Crystal; Symmetry; Case; Theory; Remark; Result; experiment
orthorhombic NbAg2KSe4; Ama2, #40; -; r²SCAN; -; high-frequency dielectric constant ε_∞ (r2SCAN) 5.32; -
cubic silver(I) hexafluorophosphate; Fm-3m, #225; (100) surface plane; band alignment in G0W0 (on r2SCAN's bands); "about 0.5 eV less on a face of like energy; the crystal distorts in a learned potential"; "ionisation energy of the most stable surface (G₀W₀) 10.50 eV; G0W0 electron affinity of the most stable surface 2.32 eV"; -
monoclinic Mg4Cu8Ge4Te15S; Cm, #8; -; HSEsol; -; net magnetization 0.0 μB per atom; -
MgIn2N2; P63/mmc; -; r²SCAN; -; K_0 115 GPa; -
G-phase Co16Sc6Si7; -; -; r²SCAN; -; enthalpy of formation -0.5 eV atom⁻¹; -
wurtzite-stannite MgCu2SiS4; -; Co at an interstitial site; r2SCAN, against HSE06's band edges; -; "position of the defect's donor level below E_CBM 1.53 eV; E_A − E_V 2.42 eV; deepest defect transition level, from the nearer of the VBM and CBM 1.53 eV"; -
monoclinic OsNa2O5; C2/c, #15; NSP calculation; r²SCAN; -; volume 15 Å³ per atom; -
Li6AuTl; R-3m; -; r2SCAN+rVV10; -; "elongation of the equilibrium crystal habit 1.13; flatness of the equilibrium crystal shape 1; percentage of total facet area from the dominant form in the equilibrium morphology 42 %; mean specific surface energy of the Wulff polyhedron 0.684 J/m2; formation energy ΔE_f for a 5 nm crystallite -0.203 eV atom⁻¹; sphericity Ψ of the equilibrium particle shape 0.95"; -
orthorhombic ScSbS3; Pnma, #62; -; r²SCAN; -; net magnetization 0.0 μB per atom; -
monoclinic InCdAgS3; P2_1, #4; -; HSE06; -; theoretical lowest direct bandgap 1.73 eV; -
monoclinic calcium monoaluminate; P2_1/m, #11; -; DD-r2SCANH; -; difference between the lowest direct and fundamental band gaps (E_dir − E_g) in DD-r2SCANH 0.00 eV; -
hexagonal Al3Ti4Zr6Sb3; P-62m, #189; -; r²SCAN; -; K_0 117 GPa; -
tetragonal FeErB; P4/nmm, #129; -; r2SCAN+rVV10; -; "mass density 8.59 g/cm³; energy relative to the most stable decomposition products 49 meV per atom; DOS(E_F) 0.53 per eV per atom"; -
hexagonal Pt3Pd2Sr; P6/mmm, #191; (10-11) surface plane; r²SCAN; -; surface energy σ 1.6 J/m2; -
YRu3B2; P6/mmm; -; r2SCAN+rVV10; -; net magnetization 0.0 μB per atom; -
Cd3Zn2TeSe4; Imm2; -; r2SCAN+rVV10; -; "mass density 5.64 g/cm³; energy relative to the most stable decomposition products 29 meV per atom; crystal binding energy relative to isolated atoms 2.76 eV atom⁻¹"; -
tetragonal InCu2BSe4; I-4, #82; -; HSE06+D3; -; theoretical electronic band gap 1.9 eV; -
tetragonal Ni2CeSi3; I4/mmm, #139; -; PBEsol; -; theoretical electronic band gap 0.0 eV; -
rhombohedral Bi3Se4; R-3m, #166; -; r2SCAN+D4; -; net magnetization 0.0 μB per atom; -
Hg3BeTe4; P-43m; -; HSE06; -; "theoretical lowest direct bandgap 0.93 eV; theoretical SOC-corrected band gap 0.63 eV"; -
triclinic NaKS2O7; P-1, #2; -; r²SCAN; -; "mass density 2.59 g/cm³; energy relative to the most stable decomposition products -5 meV per atom; crystal binding energy relative to isolated atoms 4.30 eV atom⁻¹"; -
rhombohedral Sr4Ba3O7; R-3m, #166; -; HSE06; -; "theoretical lowest direct bandgap 4.03 eV; theoretical SOC-corrected band gap 3.97 eV"; -
tetragonal Zn4Se3S; I-42m, #121; (102) surface plane, slab: large; the study of adsorption in HSE06 (starting from r2SCAN's structures); -; E_ads of CO (HSE06) -0.24 eV; -
tetragonal Hg3Mg2Se5; I-4m2, #119; -; r2SCAN+rVV10; -; enthalpy of formation -0.7 eV atom⁻¹; -
monoclinic ThCu2Na2Se4; C2/m, #12; -; r²SCAN; -; "mass density 5.69 g/cm³; energy relative to the most stable decomposition products 25 meV per atom; crystal binding energy relative to isolated atoms 4.10 eV atom⁻¹"; -
monoclinic BeIr2Dy2; C2/c, #15; -; r²SCAN; -; "mass density 12.74 g/cm³; energy relative to the most stable decomposition products 3 meV per atom; DOS(E_F) 0.39 per eV per atom"; -
orthorhombic AlCd3CuTe5; C222_1, #20; -; r2SCAN+rVV10; -; "shear modulus of elasticity 17 GPa; Young's modulus 46 GPa"; -
orthorhombic Ge2N3H; Cmc2_1, #36; -; HSE06; -; "theoretical lowest direct bandgap 4.78 eV; theoretical SOC-corrected band gap 4.56 eV"; -
cubic neodymium digermanate; Fd-3m, #227; -; r²SCAN; -; mass density 6.90 g/cm³; Nd2Ge2O7 (phase not stated): density 6.16 g/cm³
monoclinic Nb3Ta2C4; C2/m, #12; H at an interstitial site; r²SCAN; -; "binding energy E_b of one inserted H atom 0.08 eV; relaxation volume of one H interstitial 0.2 Å³; change in total magnetic moment of the cell on adding one H atom 0.00 μ_B"; -
AgFe2Mo3O12; P-1; -; r2SCAN+U; -; enthalpy of formation -1.7 eV atom⁻¹; -
WPt2; Immm; -; r2SCAN, quasi-harmonic to first order; -; "average linear CTE at 300 K (r2SCAN) 7.9 ×10⁻⁶ K⁻¹; mean linear CTE (300–1000 K, r2SCAN) 8.1 ×10⁻⁶ K⁻¹; r2SCAN Grüneisen parameter γ at 300 K 2.75; constant-volume thermal pressure coefficient at 300 K from the r2SCAN functional 7.33 MPa/K"; -